DFT results

With transition-state theory on r2SCAN+rVV10, we obtain for tricarbonyl(trimethylenemethane)ruthenium adsorbed on a full inhibitor layer of benzotriazole (bound by benzotriazole + NH2* → C6H4N3* + NH3; 3.4 per nm²), less one molecule per cell, on amorphous Si₃N₄ with surface densities of 4.3 NH₂ and 4.3 NH per nm² (slab cell with a surface area of 1.16 nm²) (remark: not checked against measurements; one patch of a glass that a learned potential made; the slab has a lower form; with estimated vibrations) an Arrhenius activation energy Ea,des for desorption of the intact molecule, T = 250 °C of 0.63 eV, a lg(A/s⁻¹) for desorption of the undissociated molecule, T = 250 °C of 17.6, a log10[k_des,mol (s⁻¹)] at 150 °C of 10.1, a log10[k_des,mol (s⁻¹)] at 250 °C of 11.5 and a log10[k_des,mol (s⁻¹)] at 350 °C of 12.5. Calculations on an O atom (neighbours In at 2.11 Å (which has 5 O), In at 2.11 Å (4 O), In at 2.16 Å (6 O); 2.92 Å from the defect) at an O vacancy (charge +1; the missing O was bonded to 2 In and 1 Ga; nearest metals In at 1.8 Å, In at 2.1 Å, Ga at 2.3 Å, In at 3.0 Å and Ga at 3.4 Å) in amorphous 3:2:1 indium-gallium-zinc oxide with LAK on r2SCAN geometries (remark: a learned potential made the glass; it may ionize in a larger cell; this form is never the stable one in HSE06) yield a spin-up minus spin-down s-electron count in the atomic PAW sphere of 0.005 electrons and a p-orbital spin population in the atom's PAW sphere of 0.067 electrons. Calculations on the recoil ejection of SiH from the surface of Si(110), with one H on each top Si atom (kick along the outward normal to the group SiH as a whole, which has 3 Si-Si bonds to the surface and whose Si lies 1.22 Å below the highest atom, 1.25 nm² cell at 0 K) with HSE06 on r2SCAN geometries (remark: the same calculation in r2SCAN missed its lab check on differences between elements' cohesive energies) yield a frozen-geometry removal energy E_rem of neutral SiH of 7.37 eV. Calculations on a Ge dangling bond (backed by three Ge) near the interface of SiO2 on Ge(001) (0.7 Å into the Ge from interface 1, total charge 0, reaction: Ge• + H2O → Ge-OH + H) with r2SCAN (remark: one path at one site in one model; a route with other bond changes is lower; the released atom ends up bonded, not free; an end point may not be fully relaxed; more than one step, with one saddle converged; not checked against measurements) yield an ETS relative to neutral DB + H₂O(g) of 1.70 eV.